Compound & Symmetry & Case & Theory & Remark & Isotropic ⁷³Ge hyperfine constant [MHz] & ⁷³Ge anisotropic hf coupling A_aniso (A∥ = A_iso + 2A_aniso) [MHz] \\
\hline
zincblende SiGe & No. 216 & vacant Si site complexed with a Sn-for-Ge substitution, an ordered alloy, charge +1, spin 1/2, about Cs symmetry, nucleus: Ge with 3 Si at 2.40 to 2.44 Å, 3.86 Å from the atom with the most spin, mean of 2 alike & r2SCAN on HSE06 geometries & sensitive to the k-mesh; rough, as it's sensitive to the k-mesh; the isotropic part lacks core polarization & -20.3 & -3.64 \\